Simulation summary

## a shorted capacitor of tetragonal (P4mm) PbZr0.5Ti0.5O3 (001) between Ag(001) electrodes, 16 cation planes thick, ending in (Zr,Ti)O2 below and PbO above, ordered alloy, fcc Ag strained to fit the film, single domain, polarized away from the top interface
r2SCAN+rVV10 results
remark: not checked against measurements; an interface reacted
out-of-plane polarisation at the film centre normalised to the bulk value: 89 %

## Ir(111)-(2×2) with 0.25 ML of O in fcc sites, N atom (bonded to O and Co, and to Ir of the surface) of intact adsorbed Co(CO)3(NO), coverage 0.98 × 10¹⁴ cm⁻²
RPBE ΔSCF on r2SCAN+rVV10 geometries results
remark: its lab check passed, but had no case like this; partly dissociated, with a bond stretched by over 18%; at best metastable, as a reacted form is lower
N 1s binding energy (referenced to the Fermi level, calibrated to one measured line): 399.80 eV

## reaction of MoH2(O)Cl2 with H2 to form MoH3(O)Cl and HCl in the gas phase
PBE0-D3(BJ)//ωB97X-D3(BJ) (ωB97X-V for some structures) results
remark: the same calculation in ωB97M-V missed its lab check on activation energies
Δ‡H at 298 K (singlet PES, referenced to separated reactants): 118.1 kJ/mol

## diamond (C), substitutional Os atom (OsC), charge -1, spin 1/2, about C3v symmetry, nucleus: C with 4 C at 1.49 to 1.56 Å, 2.7 Å from the atom with the most spin, mean of 3 alike
DD-PBE0 on HSE06 geometries results
isotropic ¹³C hyperfine coupling constant: 15.4 MHz
dipolar ¹³C hyperfine coupling constant T (A∥ = a_iso + 2T): 1.17 MHz
spin-up minus spin-down electron count in the atom's Voronoi cell: 0.022 electrons

## O vacancy near the amorphous Al2O3/amorphous SiO2 interface, 5.2 Å into the amorphous Al2O3 from interface 1, total charge 0, reaction: among the atoms of the O vacancy + H2, a step that breaks Al-O, Al-H, Al-H, Al-O, Al-H and Al-O and forms Al-O, Al-O, Al-O and Al-H
HISS results
remark: one path at one site in one model; a more direct path may be much lower; not checked against measurements
activation energy of the forward reaction: 0.55 eV

## gas-phase reaction Hf(CH3O)(MeCp)2(CH3) + cyclo[OSiH2OSiH2OSiH2] → Hf(OSiH2OSiH2OSiH2CH3)(CH3O)(MeCp)2, second reactant: a molecular model of a siloxane ring of three Si; surface modeled: silica
ωB97X-D3(BJ) results
net atomic charge of Hf in the product from Hirshfeld population analysis: 0.63 e
net atomic charge on the product's reaction-site Si from Hirshfeld population analysis: 0.42 e

## Hf0.5Zr0.5O2:(Sc,P) in the polar Pca2₁ phase, on 9.38% and 9.38% of cation sites respectively, unstressed, disorder represented by a single Hf13Zr13Sc3P3O64 quasirandom cell
PBEsol results
remark: not checked against measurements
mean electronic dielectric constant: 5.07

## alpha-quartz SiO2, Sn–S complex (SnSi–SO), total magnetic moment 0 μB for q = 0 and 1 μB for q = -1
r2SCAN results
mass-weighted lattice relaxation ΔQ between the 0 and -1 charge states: 6.41 amu^½ Å
largest atomic displacement between the 0 and -1 charge states: 0.77 Å

## O atom replacing the N of an N dangling bond backed by two Si, near the Si3N4 interface on polar GaN faces, 2.7 Å inside the a-Si3N4 layer, measured from interface 1 with the Ga-face (0001) of GaN
HISS results
remark: one site in one model; shallow levels aren't counted
stable charge state across the GaN band gap: 0.00 e

## amorphous GaZnO_x (Ga/Zn = 1/5), Zn atom (bonded to 5 O; 3.84 Å from the defect) at an O vacancy (charge +2; the missing O was bonded to 1 Ga and 3 Zn; nearest metals Zn at 1.8 Å, Zn at 2.1 Å, Zn at 2.3 Å, Ga at 2.5 Å and Zn at 3.2 Å)
LAK on r2SCAN geometries results
remark: such values missed their lab check; a learned potential made the glass
⁶⁷Zn quadrupole coupling constant (C_Q): 12.3 MHz

## MgZnO2 (Pmc2₁) with Ge replacing 3.12% of the Zn atoms, a dopant density of 6.6×10²⁰ cm⁻³, ordered alloy, periodic array of neutral dopants, at the undoped r2SCAN lattice, second-lowest competing form, site symmetry m
r2SCAN results
remark: not checked against measurements
energy relative to the preferred form with site symmetry m: 0.15 eV
avg. NN bond length at the Ge atom: 2.096 Å
minimum nearest-neighbor bond length d_min of Ge: 2.009 Å
longest bond distance from Ge to its first coordination shell: 2.175 Å
Ge offset from the regular lattice position: 0.11 Å

## tetragonal TiAl3 in I4/mmm, vanadium diffusing by the vacancy mechanism, begun from V on an Al site and an Al vacancy, lowest pair configuration with V relocated to an Ti site
PBEsol on r2SCAN geometries results
remark: the same calculation in r2SCAN missed its lab check; a lower, disordered structure isn't counted; an upper bound
activation energy for diffusion with a frozen-in vacancy concentration: 0.93 eV